The reaction SnBr2* + 2 F* → Sn vacancy + SnF2Br2(g) at a top Sn atom (originally bonded to 6 F) on SnF₄ (001) (1.65 nm^2 surface supercell) was studied in RPBE//r2SCAN+rVV10 (remark: not checked against measurements; a state may be metastable), where its energy to desorb the etch product equals 0.07 eV.
A Zn atom (bonded to 5 O; 3.72 Å from the defect) at interstitial H (charge -1; as H on metal; nearest metals Zn at 1.9 Å, In at 1.9 Å, Zn at 2.1 Å, Zn at 2.2 Å and In at 3.4 Å) in a-In–Ga–Zn–O with cation ratio In:Ga:Zn = 2:1:3 was studied in LAK on r2SCAN geometries (remark: such values missed their lab check; a learned potential made the glass; usually not the lowest form at this charge; includes a lasting rearrangement of the glass), where its ⁶⁷Zn NQCC (C_Q) equals 17.9 MHz.
Within TASK, the oxygen-vacancy–fluorine complex near the interface of o-Hf₀.₅Zr₀.₅O₂(100) grown on a-SiO₂ (at a depth of 5.7 Å in amorphous SiO₂ from interface 1) (remark: one site in one model; one charge is only metastable; the same calculation in HSE06 missed its lab check) is found to have a (0/-1) charge transition level above the VBM of orthorhombic Hf₀.₅Zr₀.₅O₂ of 5.29 eV.
Cr impurity in NbN (niobium nitride) (P6̄m2) (element-rich limits at μi = μi(pure element) or where a vacancy formation energy reaches zero, other compounds neglected) was studied in r2SCAN (remark: not checked against measurements), where its activation energy for interstitial diffusion at equilibrium under Nb-rich conditions, referenced to the most stable site equals 8.35 eV and its activation energy for interstitial diffusion at equilibrium under N-rich conditions, referenced to the most stable site equals 11.01 eV.
Mo substituted for one Ta atom 3.7 Å beneath the N-terminated (101̄1) surface of ε-TaN was studied in r2SCAN+rVV10 on rescaled rev-vdW-DF2 geometries (remark: the same calculation in rev-vdW-DF2 missed its lab check on pure metals), where its formation energy of substitutional Mo on the Ta site (referenced to the elemental solids) equals 2.14 eV.
the reaction Ir(cyclo[CCH2CH2CHCHCH2CH2CH])(MeCp)* → Ir(MeCp)* + cyclo[CCH2CH2CHCHCH2CH2CH]* on Ir(111) precovered with 3.7 N per nm² (cell cross-section 1.61 nm^2) was studied in harmonic transition-state theory on RPBE//rev-vdW-DF2 (remark: an adsorbate's ring lies on the surface, and has nearly left its metal; DFT didn't follow the whole path), where its log₁₀ of the forward rate constant kf (s⁻¹) at 200 °C equals -4.7, its log₁₀ of the forward rate constant kf (s⁻¹) at 300 °C equals -1.5 and its log₁₀ of the forward rate constant kf (s⁻¹) at 400 °C equals 0.8.
A Si atom (bonded to 4 O at 1.58 to 1.76 Å; 2.4 Å from the defect's centre; 6.0 Å into the amorphous SiO2 from the other interface) at interstitial H (charge +1; 4.9 Å into the amorphous SiO2 from the interface) in a stack of SiO2 on Si0.75Ge0.25(110) strained to Si was studied in PBEsol ΔSCF on HSE06 geometries (remark: atoms' shifts narrowly missed their lab check; one small model of the interface; a final state kept from drawing electrons into an empty level; the frozen core made Si's shifts 12% too large in test molecules; includes this model's interface dipole), where its Si 2p core-level shift (CLS) from the mean binding energy inside the Si₀.₇₅Ge₀.₂₅ in the absence of the defect equals 5.37 eV, its ΔE_init(Si 2p) relative to the mean binding energy inside defect-free Si₀.₇₅Ge₀.₂₅ equals 2.94 eV and its core-hole relaxation part of the Si 2p chemical shift with respect to the mean line inside the defect-free Si₀.₇₅Ge₀.₂₅ equals 2.43 eV.
the reaction H2O* + F* → HF* + OH* on Mo(321) precovered with 10.8 F per nm² (1.11 nm² cell) was studied in r2SCAN+rVV10//rev-vdW-DF2 (remark: not checked against measurements), where its energy change of the surface reaction, each species adsorbed on its own equals -0.01 eV.
Within r2SCAN, α-In₂Se₃-type Ga₂S₂Se QL, atomic order S-Ga-S-Ga-Se (bottom first) (reversed polarity (4-fold metal at top), cell clamped to the polar one (4-fold metal at bottom)) (remark: not checked against measurements) is found to have a calculated bandgap energy of 2.31 eV.
Within HSE06 on r2SCAN geometries, an O atom (bonded to 1 Ga and 3 Zn; 3.22 Å from the defect) at an O vacancy holding one H (charge +1; as H on metal; the missing O was bonded to 4 Zn; nearest metals Zn at 1.9 Å, Zn at 2.0 Å, Zn at 2.0 Å, Zn at 2.4 Å and Zn at 3.1 Å) in a-GaZnO (Ga:Zn = 1:5) (remark: such values missed their lab check; a learned potential made the glass) is found to have a ¹⁷O quadrupolar coupling constant C_Q of 3.40 MHz.
Within r2SCAN, an O atom (neighbours Ga at 1.90 Å (which has 4 O), Zn at 2.01 Å (4 O), Zn at 2.06 Å (4 O), Zn at 2.12 Å (4 O)) in a-GaZnO (Ga:Zn = 1:1) (defect-free, melt-quenched sample 8) (remark: not checked against measurements; a learned potential made the glass) is found to have a ΔEB(O 1s, initial state) with respect to the pristine-film O average of 0.39 eV.
Within HSE06, vanadium on the titanium site in rutile titanium dioxide (charge 0, spin 1/2, about C2v symmetry, nucleus: O with 3 Ti at 1.93 to 2.00 Å, 5.45 Å from the atom with the most spin, mean of 4 alike) (remark: its structure isn't quite that of the measured centre) is found to have an oxygen-17 hyperfine interaction tensor eigenvalue closest to zero of -0.87 MHz, an intermediate-magnitude principal value of the ¹⁷O hyperfine tensor of -0.91 MHz, a largest-magnitude principal value of the ¹⁷O hyperfine tensor of -1.03 MHz and a core-polarization contribution to the ¹⁷O isotropic hyperfine coupling constant of -0.05 MHz.
The vacancy–magnesium complex (V_P–Mg_Ga) in zinc blende gallium phosphide (F4̄3m) (charge -3, spin 1/2, about Cs symmetry, nucleus: P with 4 Ga at 2.35 to 2.51 Å, 2.51 Å from the atom with the most spin, mean of 2 alike) was studied in r2SCAN on HSE06 geometries, where its N↑ − N↓ in the atom's Voronoi cell equals 0.084 electrons.
The potassium–carbon complex (Kᵢ–C_Si) in low quartz (silica) (charge 0, spin 1/2, about C1 symmetry, nucleus: Si with 4 O at 1.60 to 1.62 Å, 2.86 Å from the atom with the most spin) was studied in HSE06 (remark: the isotropic part lacks core polarization), where its isotropic hyperfine interaction with the ²⁹Si nucleus equals -40.6 MHz and its anisotropic ²⁹Si hyperfine constant b (A∥ = a + 2b) equals -3.22 MHz.
one Ag adatom on unpassivated Si(100) with buckled Si–Si dimers in a p(2×2) arrangement was studied in rev-vdW-DF2 (remark: the same calculation in r2SCAN+rVV10 missed its lab check on metal adatoms), where its adsorption energy referenced to the isolated gas-phase atom (negative if bound) equals -2.393 eV.
Within harmonic transition-state theory on RPBE//rev-vdW-DF2, the surface reaction AlCl₃* → AlCl₂* + Cl* on NiAl (110), Al/Ni-terminated, carrying 3.7 Cp per nm² beforehand (cell cross-section 1.64 nm^2) (remark: the saddle has no imaginary mode on a rigid slab; any barrier to entering the layer is left out; may be too fast, as any rise to the separated fragments isn't counted) is found to have a log10 of the reactive sticking probability at 300 °C, assuming no blocking by the layer of -19.2.
An O atom (neighbours Ga at 1.84 Å (which has 4 O), In at 2.14 Å (5 O), In at 2.15 Å (6 O)) in a-InGaO (In:Ga = 2:1) (defect-free, melt-quenched sample 6) was studied in r2SCAN ΔSCF (remark: not checked against measurements; a learned potential made the glass), where its ΔBE(O 1s) relative to the O mean in the defect-free film equals -0.06 eV.
Within TASK, a missing Ge atom close to the Al₂O₃/Ge(001) heterointerface (4.7 Å inside the Ge from Ge/Al₂O₃ interface 1 (top (001) face of Ge), site with 4 bonds to Ge) (remark: one site in one model; not converged with the cell's size; the same calculation in HSE06 missed its lab check) is found to have a defect level (-2/-3) above EV of germanium of 0.52 eV.
Within RPBE on rescaled r2SCAN geometries, one additional H atom incorporated in an amorphous Ti₄₇N₃₃O₂₀ matrix (in one cell, at the highest saddle of the easiest endless path, with nearby atoms Ti 1.74, N 2.31, O 2.32 Å away, without zero-point energy) (remark: not checked against measurements; for H in metallic glasses such barriers are mostly above the measured ones; a learned potential made the glass) is found to have a permeation activation energy (per atom, referenced to gas-phase H₂) of 1.24 eV and a diffusion barrier of 1.67 eV.
Within DD-r2SCAN, nitrogen on the oxygen site in bixbyite yttrium oxide (spin magnetic moments of 2 and 1 μB in charge states +3 and +2, respectively) (remark: it has rearranged away from the named sites; one charge is never the lowest (negative U); the host also self-traps holes; such barriers missed their lab check, and real ones can be far lower) is found to have a hole capture barrier Eb (classical, CCD, initial charge state q = +2) of 0.05 eV and a Marcus-theory energy barrier to hole capture, initial charge +2 of 0.04 eV.
Within rev-vdW-DF2//r2SCAN+rVV10, the etch step (*N)2SiF2 + H2O(g) → (*N)SiF2(OH) + *NH (H2O breaking the Si-N back bond; once the site has reacted with 1 HF) on NH₂/NH-terminated β-Si₃N₄(101̄0) (4.5 NH₂/nm², 4.5 NH/nm²) (supercell cross-section 1.32 nm²) (remark: r2SCAN+rVV10 missed its lab check on barriers; a lower path may exist) is found to have an activation energy Ea with respect to the adsorbed reactant state of 1.85 eV, a transition-state energy relative to the separated reactants of 1.18 eV and an Ea (reverse) of 1.47 eV.
The carbon–aluminum complex (C_O–Al_Zr) in monoclinic zirconia (charge 0, spin 1/2, on the O site with 3 Zr at a mean 2.09 Å, about C1 symmetry, nucleus: O with 1 C at 1.45 Å and 3 Zr at 2.15 to 2.29 Å, 1.45 Å from the atom with the most spin) was studied in PBEsol on HSE06 geometries (remark: this charge is never the stable one), where its isotropic part of the ¹⁷O hyperfine tensor equals -2.35 MHz, its anisotropic part b of the ¹⁷O hyperfine interaction (A∥ = a_iso + 2b) equals -13.3 MHz, its e²qQ/h for ¹⁷O equals -5.87 MHz and its N↑ − N↓ in the atom's Voronoi cell equals 0.088 electrons.
a Ga dangling bond (backed by two As and one O) with added NH2 near the interface of Al2O3 on cation-terminated In0.5Ga0.5As(001) (0.3 Å into the In0.5Ga0.5As from interface 2, the lower cation-terminated (001) face of In0.5Ga0.5As against Al2O3) was studied in r2SCAN (remark: one site in one model; shallow levels aren't counted; a lower structure may be missing; the passivant also bonds to other atoms), where its equilibrium defect charge state across the full band gap of In₀.₅Ga₀.₅As equals 0.00 e.
Gold on the zinc site in wurtzite zinc oxide (1×10²⁰ cm⁻³ defects in the +1 charge state, Au displaced from the lattice site on relaxation, without phonon–carrier scattering) was studied in r2SCAN + T-matrix and Boltzmann transport (remark: this method missed its lab check on dopants that give free carriers; sensitive to a small gap between the defect's levels), where its avg. phonon-defect scattering rate (ΔM only, f = 1.5 THz) equals 10 ns⁻¹, its avg. phonon-defect scattering rate (ΔM only, f = 2 THz) equals 85 ns⁻¹, its avg. phonon-defect scattering rate (ΔM only, f = 3 THz) equals 29 ns⁻¹ and its avg. phonon-defect scattering rate (ΔM only, f = 4 THz) equals 26 ns⁻¹.